Simulation summary

Calculations on ZnFeP2O7 [P1] with HSE yield a heat of formation of -2.1 eV per atom.

Calculations on In2PAs [C2/m] with r²SCAN yield a lowest zone-center optical phonon frequency (negative if imaginary) of 41.56 cm^-1, an average κL at 300 K of 15.63 W m⁻¹ K⁻¹ and an isotropic average of the lattice thermal conductivity tensor at 300 K in the absence of isotopic disorder of 15.65 W m⁻¹ K⁻¹.

With GGA-PBEsol, we obtain for tetragonal Li4BaN2 [I41/amd, tetragonal] a B0 of 53 GPa.

With GGA-PBEsol, we obtain for orthorhombic Cs2Rb2KNa3S4 [Fmm2, orthorhombic] a B0 of 21 GPa.

With B3LYP, we obtain for InGa2AlSb4 [Amm2] a theoretical lowest direct band-gap energy E_dir of 1.034 eV.

Calculations on tetragonal NiAuIn4 [P4/mmm, tetragonal] with GGA-PBEsol yield a B0 of 85 GPa.

With HISS, we obtain for triclinic Ag2Zn2In2TeSe5 [P1, triclinic] an energy relative to the composition-weighted average of AgZnInTe3 and AgZnInSe3 in their Cm forms of 6.904 meV per atom.

Calculations on tetragonal MgYScNi2 [I-4m2, tetragonal] with PBEsol+DMFT yield a theoretical band gap Eg of 0.0 eV.

Calculations on Na2ThAs2 [P-3m1] with r²SCAN yield a lattice constant a of 4.489 angstrom, a c-axis lattice parameter of 7.558 angstrom, a theoretical density of 5.388 g/cm3 and an avg. NN distance rNN of 2.924 angstrom.

With r²SCAN, we obtain for V2MoO8 [Cmm2] (-1% biaxial strain in the (001) plane) an elastic strain energy of 2.580 meV per atom and a direction-averaged in-plane stress σip (positive for tension) of -3.097 GPa.

With r²SCAN, we obtain for rhombohedral SrCaNI [R-3m, rhombohedral] (remark: doubtful) a hole conductivity effective mass (directional harmonic mean) of 3.401 m₀.

With TPSS, we obtain for tetragonal GaAl4As5 [I-4m2, tetragonal] a theoretical lowest direct band-gap energy E_dir of 1.531 eV.

Calculations on BaMgSnSe4 [P4/nbm] (on the lattice of BaMgTiSe4) with GGA-PBEsol yield a lowest zone-center optical phonon frequency (negative if imaginary) of 31.50 cm^-1, an orientationally averaged electronic relative permittivity εr,∞ of 5.883, a static refractive index n(0) averaged over directions of 2.425 and a ne − no of 0.099.

With r²SCAN, we obtain for tetragonal MgSc2CSn [P4/mmm, tetragonal] (remark: doubtful) a phonon resistivity ρph perpendicular to c at T = 300 K of 26.98 uOhm cm, a phonon resistivity ρph parallel to c at T = 300 K of 18.25 uOhm cm, an EPC constant λ of 0.090 and a mean free path of electrons at 300 K of 30.32 nm.

Calculations on tetragonal ZnHg4Se2Te3 [I-4m2, tetragonal] with HISS yield an average electron effective mass of 0.04 m₀.

Calculations on orthorhombic Zr4Ag4Al3Ga [Imm2, orthorhombic] with r²SCAN yield a heat of formation of -0.3 eV per atom.

Calculations on trigonal HfPd2O6 [P-31m, trigonal] with AM05+U yield a theoretical lowest direct band-gap energy E_dir of 1.137 eV.

Calculations on trigonal ScGa3Al4N8 [P3m1, trigonal] with r²SCAN (remark: without LO-TO splitting) yield a maximum zone-center phonon frequency (no LO-TO splitting) of 838 cm^-1.

Calculations on Cu4ZrS4 [I-42m] (-0.8% biaxial strain in the (110) plane) with r²SCAN (remark: without LO-TO splitting) yield a maximum zone-center phonon frequency (no LO-TO splitting) of 436 cm^-1.

Calculations on Cd6ZnTe7 [R3m] with r²SCAN (remark: without LO-TO splitting) yield a maximum zone-center phonon frequency (no LO-TO splitting) of 182 cm^-1.

With PET-OMAD-S (machine-learned potential), we obtain for ScAuZnAl [F-43m] a B0 of 104 GPa.

Calculations on tetragonal WRu2Zn [P4/mmm, tetragonal] with HSE yield a V/N of 14 Å3/atom.

With LDA, we obtain for tetragonal YGe2TaO8 [I-4, tetragonal] a theoretical band gap Eg of 3.4 eV.

With PET-OMat-S (machine-learned potential), we obtain for monoclinic PbZn2CdSe2Te2 [Cm, monoclinic] a heat of formation of -0.5 eV per atom.

Calculations on monoclinic wolframite-type CuWO4 with LDA+SOC (remark: not the ground state) yield a magnetic moment of 0.1 μB per atom.

Calculations on SrRhAs [P63/mmc] with HSE12s yield a V/N of 23 Å3/atom.

Calculations on elpasolite Cs2NaFeCl6 ([001], [110] shear strain component = +1.5%) with HSE yield an avg. NN distance rNN of 2.698 angstrom, a shortest Cs–neighbor distance in the first coordination shell of 3.675 angstrom and a distance from cesium to the furthest atom in its first coordination sphere of 3.727 angstrom.

With mBEEF, we obtain for AgCu2VSe4 [P-42m] a hole conductivity effective mass (directional harmonic mean) of 0.667 m₀.

Experimentally, AgInSe2 (chalcopyrite, I-42d) has a bulk modulus of 42 GPa. Calculations on AgInSe2 [Pmn21] with PET-OMat-S (machine-learned potential) yield a B0 of 41 GPa.

With AM05, we obtain for monoclinic TiNb2CN2 [Cm, monoclinic] a mean density of states in a window of roughly ±0.2 eV centred on EF of 0.625 states/eV per atom.

With HSE, we obtain for orthorhombic Ti3Ru [Immm, orthorhombic] a polycrystalline transverse sound velocity of 3.761 km s⁻¹ and an elastic-constant Debye temperature TD of 498.3 K.

With GGA-PBEsol, we obtain for tetragonal ZrZnPb2 [P4/mmm, tetragonal] (at a pressure of 1.5 GPa) a V/N of 22 Å3/atom.